Within DFT (PBEsol), Ag3 Bi8 Cu1 Pt4 (P-3m1) is found to have a cell volume per atom of 23 A^3/atom.
Within HSEsol, S5 Se3 Ta4 (Cm) is found to have an electronic density of states near the Fermi level (within about 0.4 eV) of 0.366 states/eV per atom.
C substituting for S (site 2 of 2) in Y6As2PS3 (P-1) (1 in 9) was studied in hybrid DFT (HSE06), where its energy of substitution equals 3.4 eV.
Within DFT (r2SCAN), a Lu1 Na1 O2(11-20) slab (R-3m) (9.9 Å thick film) is found to have a surface energy σ of 1.7 J m-2.
a Cl1 O2 Sb1 Sr1(110) slab (P21/m) (10.5 Å thick film) was studied in HISS (remark: doubtful: it includes the strain energy of another functional's geometry), where its surface energy σ equals 0.4 J m-2.
Within DFT (r2SCAN), an Al2 Au8 Y1(110) slab (C2/m) (12.1 Å thick film) is found to have an average nearest-neighbour interatomic distance of 2.623 Å, an extent of the slab's atomic coordinates along the surface normal of 11.24 Å and a closest atom–atom distance of 2.485 Å.
Within PBEsol+D3, Zn substituting for B in chalcopyrite CuBSe2 (1 in 8) is found to have a calculated largest energy gap near the Fermi level of 1.792 eV and a calculated HOMO-LUMO gap of 0.000 eV.
Within DFT (r2SCAN), a Mo5 Ta1(10-10) slab (P-3m1) (3.9 Å thick film) is found to have a vacuum work function of 4.1 eV.
a Mg1 Pt2 Si2(010) slab (C2/m) (10.3 Å thick film) was studied in DFT (r2SCAN), where its surface energy σ equals 2.1 J m-2.
A neutral S vacancy (site 1 of 4) in W3VS4Se4 (P3m1) (36-atom cell) was studied in rVV10, where its electronic density of states near the Fermi level (within about 0.4 eV) equals 0.183 states/eV per atom, its spin polarization near E_F equals -27.20 %, its total spin magnetic moment of the cell equals 2.626 μB and its maximum local spin moment equals 0.803 μB.
Within r2SCAN+D3(BJ), Ba1 O3 Rh1 Sr1 (C2/m) is found to have a formation energy per atom of -2.3 eV/atom.
Ga_Mn in Br4 Cd1 Mn1 (R-3m) (1 in every 4 substituted) was studied in DD-RSH-CAM (remark: doubtful: the moment doesn't fit the electron count, so bands are partly filled on this k-mesh), where its calculated largest energy gap near the Fermi level equals 1.833 eV, its calculated HOMO-LUMO gap equals 0.000 eV, its total spin magnetic moment of the cell equals 14.5 μB and its maximum local spin moment equals 4.675 μB.